| Crystal | Case | Theory | Remark | Quadrupole coupling C_Q of ²H [MHz] | Field-gradient asymmetry η |
|---|---|---|---|---|---|
| amorphous InGaZnO4 | H atom (of a hydroxyl; nearest O at 0.975 and 2.06 Å; its O has Ga at 1.92 Å (which has 4 O), In at 2.22 Å (6 O)) at interstitial H (charge -1; as a hydroxyl; nearest metals Ga at 2.4 Å, Zn at 2.7 Å, In at 2.7 Å, Ga at 2.9 Å and Ga at 3.0 Å) | LAK on r²SCAN geometries | such values missed their lab check, which had only other elements; a learned potential made the glass; metals trap two of the electrons, and in HSE06 such forms are almost never as stable as charge +1; includes a lasting rearrangement of the glass | 0.267 | 0.08 |